{"formula": "monoclinic BiF7Sr", "sg": "P2_1/m", "xc": "DFT (r2SCAN)", "electron density of states mass [m_e]": 0.94, "effective density of conduction states at 300 K [per cm³]": 2.3e+19, "distance to the next conduction band [eV]": 0.54, "hole mass [m_e]": 5.5, "hole density of states mass [m_e]": 5.5, "effective density of valence states at 300 K [per cm³]": 3.3e+20}
{"formula": "orthorhombic CuNiS4Sb", "sg": "Imma", "xc": "DFT (r2SCAN)", "electron density of states mass [m_e]": 0.61, "effective density of conduction states at 300 K [per cm³]": 1.2e+19, "distance to the next conduction band of its spin [eV]": 0.02, "hole mass [m_e]": 1.2, "hole density of states mass [m_e]": 2.0, "effective density of valence states at 300 K [per cm³]": 7e+19}
{"formula": "tetragonal CrIr5P", "sg": "P4/mmm", "xc": "DFT (r2SCAN)", "mean Bader basin volume (Cr) [Å³]": 8.8, "mean Bader basin volume (Ir) [Å³]": 15.8, "mean Bader basin volume (P) [Å³]": 10.4}
{"formula": "monoclinic Ge2MgRh2", "sg": "P2_1/m", "xc": "DFT (r2SCAN)", "field gradient Vzz (Mg) [×10²¹ V/m²]": 2.41, "field gradient's asymmetry (Mg)": 0.46, "quadrupole coupling size (Mg) [MHz]": 11.6, "highest NQR line (Mg) [MHz]": 3.34}
{"formula": "monoclinic Ni2Rh2Zn", "sg": "C2/m", "xc": "DFT (r2SCAN)", "colour CIELAB (L*)": 86, "colour CIELAB (a*)": 0.00, "colour CIELAB (b*)": 3, "colour CIELAB (C*)": 3}
{"formula": "Cs3GaTe3", "sg": "C2/m", "xc": "r²SCAN+rVV10", "calculated least direct gap with spin-orbit coupling [eV]": 1.91}
{"formula": "tetragonal MgSr4Zn", "sg": "P4/mmm", "xc": "DFT (r2SCAN)", "quadrupole coupling size (Zn) [MHz]": 1.31, "highest NQR line (Zn) [MHz]": 0.393}
{"formula": "tetragonal Cu3F12NaRb4", "sg": "I4/mmm", "xc": "DFT (r2SCAN)", "formation energy [eV per atom]": -2.5}